Simulation summary

With PBEsol on HSE06 geometries, we obtain for the Sb–Zn complex (Sb(Si)–Zn(Si)) in diamond cubic Si in Fd-3m (charge 0, spin 1/2, about Cs symmetry, nucleus: Sb with 3 Si at 2.54 Å and 1 Zn at 2.57 Å, part of the defect, 3.91 Å from the atom with the most spin) (remark: probably depends on the cell's size) a ¹²¹Sb quadrupolar coupling constant CQ of 264 MHz and a ∫(ρ↑ − ρ↓) dV over the atom's Voronoi cell of 0.007 electrons.